## fcc Al Σ19(331)[1-10] STGB containing a solute Cu atom, most stable interstitial segregation site, A = 0.87 nm² per solute atom
r²SCAN results
remark: this method missed its lab check
energy change on moving the solute from a substitutional site in bulk Al to the segregation site: -0.35 eV